Q: What does r2SCAN+rVV10 give for Ba4TiAs4 (P42/nmc)?
A: The distance to the next valence band is 0.00 eV.

Task: estimate the r2SCAN+rVV10 result for Rb14Ba2O9 (P-3).
Answer: distance to the next valence band 0.00 eV